r2SCAN gives SnHfSi2O8 (Imm2) (on the lattice of SnGeSi2O8) a harmonic average of the effective mass of holes over crystal directions of 1.508 m_e.
PBEsol gives tetragonal Li2MgI4 (No. 111) a V/N of 35.4 Å³/atom.
PBE+D3 gives AlGaSe2Te (R3m) a calculated bandgap of 0.00 eV.
rev-vdW-DF2 gives 2H-MoSSe (P63mc) (at 1 GPa) a V/N of 18.7 Å³/atom.
PBE+D3(BJ) gives trigonal selenium a density ρ of 5.417 g/cm^3, an average nearest-neighbor distance of 2.445 Å, a unit cell dimension a of 4.042 Å, a c-axis length of 5.133 Å and a shortest distance between selenium and a neighbouring atom of 2.445 Å. In experiments on Se (P3221), the density is 4.79 g/cm³ (hexagonal (metallic)) and a = 4.36, c = 4.95 Å (gray (hexagonal)).
PET-OMat-S (machine-learned potential) predicts that orthorhombic TaNbAsP (No. 44) (+1.6% strain along [010], no Poisson relaxation) has a strain energy of 3.880 meV atom⁻¹ and an axial stress under uniaxial loading (tensile positive) of 4.535 GPa.
PET-OMat-S (machine-learned potential) predicts that orthorhombic Fe2PtPdNi4 (No. 47) (+2% isotropic strain within the (001) plane) has a V/N of 12.5 Å³/atom.
r2SCAN+rVV10 gives trigonal NbMoSSe3 (No. 156) a heat of formation of -0.92 eV/atom.